Computed values

When MoRuAl in I4mm is calculated with RPA@r2SCAN, the formation energy is -0.37 eV atom⁻¹. When RbLi2H3 in Immm is calculated with PET-MAD-S 1.6 (machine-learned potential), the isotropic shear modulus μ (Hill approximation) is 23.20 GPa, the isotropic Young's modulus in the Voigt–Reuss–Hill (VRH) scheme is 52.58 GPa and the ν (Hill average) is 0.133. When NiPt2Co in P4/mmm, no. 123 is calculated with PBEsol+DMFT, the maximum long-time d-shell magnetic moment in the paramagnetic phase is 1.448 μ_B, the largest instantaneous d-shell magnetic moment is 1.857 μ_B and the quasiparticle mass renormalization is 2.629. When ordered HfGa0.5Al1.5 in R-3m, no. 166 is calculated with PET-MAD-S 1.6 (machine-learned potential) (remark: without LO-TO splitting), the ω_max(Γ) is 478 cm^-1. We ran HSE on ZnCrF6 in R-3 and found that its formation energy is -2.57 eV atom⁻¹. We ran r²SCAN on AlTiIrNb in F-43m, no. 216 (remark: not the ground state) and found that its formation energy is -0.59 eV atom⁻¹. When NiAs-type MgS is calculated with AFQMC, the E_coh per atom is 4.006 eV atom⁻¹. In experiments on MgS (Fm-3m), the cohesive energy is 739 kJ/mol, or 3.83 eV per atom (heats of formation). When Au3AgBa4As2P2 in Imm2, no. 44 is calculated with PET-OMat-S (machine-learned potential), the isotropic shear modulus μ (Hill approximation) is 29.01 GPa, the isotropic Young's modulus in the Voigt–Reuss–Hill (VRH) scheme is 73.79 GPa, the Γ-point frequency of the computational cell's topmost phonon branch is 235.6 cm^-1, the alloy formation enthalpy from the P-6m2 parent compounds Ba2Ag2AsP and Ba2Au2AsP is 0.043 meV per atom, the ν (Hill average) is 0.272 and the v_L (polycrystal) is 3.548 km s⁻¹. We ran BEEF-vdW on ZrMoSe4 in Pmmn and found that its N(E) within ~0.4 eV of E_F is 0.625 states/eV per atom. When Pd3Zn6Ir2Ru in Cmmm, no. 65 is calculated with GGA-PBEsol, the bulk modulus is 195 GPa. We ran HSE on NbTiGeC in P-6m2, no. 187 and found that its formation energy is -0.79 eV atom⁻¹. When La4O in Pm-3m, no. 221 is calculated with DFT-LDA, the lowest optical phonon frequency at Γ (imaginary shown as negative) is 81.14 cm^-1. When AuAs in P-3m1 (on the lattice of PtAs) is calculated with DFT-LDA, the N(E) within ~0.2 eV of E_F is 0.375 states/eV per atom and the average band velocity magnitude at E_F is 8.312 10⁵ m/s. We ran DFT-LDA on TaV3CN in Cm (remark: doubtful: it includes the strain energy of another functional's geometry) and found that its formation energy is -0.82 eV atom⁻¹. When ZrNb2Mo3 in P4/mmm is calculated with HISS, the calculated electronic band gap is 0.00 eV. We ran r²SCAN on PdZrGeSi in Pmn21, no. 31 (on the lattice of ZrNiGeSi) and found that its N(E) within ~0.2 eV of E_F is 0.243 states/eV per atom. We ran PET-MAD-S 1.6+D3(BJ) (machine-learned potential) on LuNa3F6 in R3, no. 146 and found that its isotropic shear modulus μ (Hill approximation) is 20.97 GPa, its isotropic Young's modulus in the Voigt–Reuss–Hill (VRH) scheme is 55.40 GPa, its second-order elastic constant C11 is 84.95 GPa, its second-order elastic constant C12 is 46.34 GPa, its second-order elastic constant C13 is 36.70 GPa and its second-order elastic constant C33 is 63.52 GPa. When ZnAuNi2 in Cmmm, no. 65 is calculated with PET-OMat-S (machine-learned potential), the lowest optical phonon frequency at Γ (imaginary shown as negative) is 51.89 cm^-1. We ran r²SCAN on Ta4C3O in Pm-3m and found that its density ρ is 14.52 g/cm^3, its mean nearest-neighbour distance is 2.230 angstrom, its cell parameter a is 4.460 angstrom, its mean nearest-neighbour (NN) distance of carbon for a coordination number of 6 is 2.230 angstrom and its mean nearest-neighbour (NN) distance of oxygen for a coordination number of 6 is 2.230 angstrom. We ran GGA-PBEsol on Ba6HfO8 in Fm-3m and found that its formation energy is -2.89 eV atom⁻¹. When 4H-Ge in P63/mmc is calculated with DFT-LDA, the lowest optical phonon frequency at Γ (imaginary shown as negative) is 47.13 cm^-1. When Pb2AcLiSe4 in I4/mmm, no. 139 is calculated with GGA-PBEsol (remark: without LO-TO splitting), the ω_max(Γ) is 160 cm^-1. We ran r²SCAN on CuGePS in R3m, no. 160 (+2.25% shear strain between [1-100] and [11-20]) and found that its mean nearest-neighbour distance is 2.216 angstrom, its smallest first-neighbour distance of copper is 2.220 angstrom and its distance from copper to the furthest atom in its first coordination sphere is 2.285 angstrom. We ran r2SCAN+SOC on ZnTi2Ge3 in Amm2, no. 38 (+2% biaxial strain in the (100) plane) and found that its average volume per atom is 16.1 Å³ per atom.